A sheet of Sb2O2ClBr was studied in LDA, where its effective mass of electrons equals 0.25 m_0.